Calculated properties

Within r2SCAN+rVV10, the etch step (*Ge)2(*GeH)GeH + HCl(g) → (*Ge)2(*GeH)GeCl + H2(g) (HCl replacing H) on Ge(100)-(2×1), with one H on each dimer atom (1.28 nm² cell) is found to have a Ge-Cl distance at the transition state (a bond that the reaction forms) of 2.87 Å, a H-H distance at the transition state (a bond that the reaction forms) of 0.84 Å, a Cl-H distance at the transition state (a bond that the reaction breaks) of 1.89 Å, a Ge-H distance at the transition state (a bond that the reaction breaks) of 1.92 Å and a lower bound on the transition state's imaginary frequency of 622 cm-1.

Within r2SCAN+rVV10, the etch step (*Si)Ge(OH)3 + HCl(g) → *SiH + GeCl(OH)3(g) (HCl breaking the last Ge-Si back bond) on slab of Si(111) whose top-layer atoms are each capped with one H (cell area 1.15 nm²) is found to have a Ge-Cl distance at the transition state (a bond that the reaction forms) of 2.80 Å, a Si-H distance at the transition state (a bond that the reaction forms) of 1.76 Å, a Cl-H distance at the transition state (a bond that the reaction breaks) of 1.85 Å, a Ge-Si distance at the transition state (a bond that the reaction breaks) of 2.72 Å and a lower bound on the transition state's imaginary frequency of 630 cm-1.

Within r2SCAN+rVV10, the etch step (*Ge)2GeCl2 + Cl2(g) → (*Ge)GeCl3 + *GeCl (Cl2 breaking the Ge-Ge back bond; once the site has reacted with 1 Cl2) on Si0.5Ge0.5(100)-(2×1) surface, each dimer atom capped by one Cl (at a site where one Ge atom starts bonded to Cl at 2.14, Cl at 2.25, Ge at 2.43, Ge at 2.53 Å, 1.22 nm² cell) (remark: includes the strain of a crowded layer; one random arrangement of the alloy) is found to have a Ge-Cl distance at the transition state (a bond that the reaction forms, shorter of two) of 3.40 Å, a Ge-Cl distance at the transition state (a bond that the reaction forms, longer of two) of 4.77 Å, a Cl-Cl distance at the transition state (a bond that the reaction breaks) of 2.01 Å, a Ge-Ge distance at the transition state (a bond that the reaction breaks) of 2.66 Å and a lower bound on the transition state's imaginary frequency of 25 cm-1.